First-principles data

With r²SCAN+rVV10, we obtain for tetragonal MnO4Sb in No. 88 a largest atomic moment of 3.31 μB, a magnetisation of 0.70 T and a lead of parallel spins over the best other order of 12 meV per magnetic atom.
Calculations on Na4TiSe4 in P-421c with HSEsol yield a formation energy of -1.25 eV/atom.
With r²SCAN+rVV10, we obtain for monoclinic C2CaN2Ni in No. 8 a formation energy of -0.24 eV/atom.
With r²SCAN, we obtain for Pt2RhGa in I4/mmm (no spin) a shear modulus of 34 GPa and a Young's modulus of 96 GPa.